Computed values

formula	symmetry	case	theory	result
Al1 Au1 Se2	Ibam	at 300 K	r2SCAN+rVV10	phonon thermal conductivity 3.8 W m⁻¹ K⁻¹; isotope-pure lattice thermal conductivity (LTC) 3.9 W m⁻¹ K⁻¹; lattice thermal conductivity of a polycrystal with 100 nm grains 2.6 W m⁻¹ K⁻¹; lattice thermal diffusivity 2.4 mm²/s; CV/V 1.59 MJ/(m³ K); heat-capacity-weighted phonon–phonon linewidth in per cent of frequency 1.9
Cu1 In4 Mn1 S8	R3m	-	DFT (r2SCAN)	vibrational free energy F_vib at T = 50 K 35 meV atom⁻¹; vibrational free energy F_vib at T = 100 K 31 meV atom⁻¹; vibrational free energy F_vib at T = 200 K 13 meV atom⁻¹; vibrational free energy F_vib at T = 298 K -15 meV atom⁻¹; vibrational free energy F_vib at T = 600 K -143 meV atom⁻¹; vibrational free energy F_vib at T = 1000 K -372 meV atom⁻¹